Computed values

r2SCAN predicts that Ir2In2Ga (Ibam, #72) has a plasma frequency of 3.77 eV, a rms Fermi velocity of 5.09 ×10⁵ m/s, a resistivity times mean free path of 19.0 ×10⁻¹⁶ Ω m², a lowest plasma frequency of 2.85 eV, a highest plasma frequency of 5.09 eV and a resistivity times mean free path along best axis of 10.3 ×10⁻¹⁶ Ω m².
r2SCAN gives Sc4Cu2AuAl (R-3m, #166) a plasma frequency of 3.62 eV, a rms Fermi velocity of 3.87 ×10⁵ m/s, a resistivity times mean free path of 15.4 ×10⁻¹⁶ Ω m², a lowest plasma frequency of 3.14 eV, a highest plasma frequency of 3.84 eV and a resistivity times mean free path along best axis of 13.9 ×10⁻¹⁶ Ω m².
r2SCAN predicts that CaYMg2Au4 (P4/mmm) has a plasma frequency of 6.26 eV, a rms Fermi velocity of 7.75 ×10⁵ m/s, a resistivity times mean free path of 10.5 ×10⁻¹⁶ Ω m², a lowest plasma frequency of 6.20 eV, a highest plasma frequency of 6.37 eV and a resistivity times mean free path along best axis of 10.1 ×10⁻¹⁶ Ω m².
r2SCAN gives Zr3Fe2Co (Cmmm, #65) a plasma frequency of 4.93 eV, a rms Fermi velocity of 4.90 ×10⁵ m/s, a resistivity times mean free path of 10.8 ×10⁻¹⁶ Ω m², a lowest plasma frequency of 4.59 eV, a highest plasma frequency of 5.19 eV and a resistivity times mean free path along best axis of 9.54 ×10⁻¹⁶ Ω m².